Computed values

Calculations on the (110) zinc-blende CoN surface (7.5 Å film) with PET-OMat-S (machine-learned potential) yield a γ_surf of 1.1 J/m2.

With SCAN, we obtain for the (001) rock-salt PbSe surface (12.4 Å film) (remark: doubtful: it includes the strain energy of another functional's geometry) a γ_surf of 0.2 J/m2.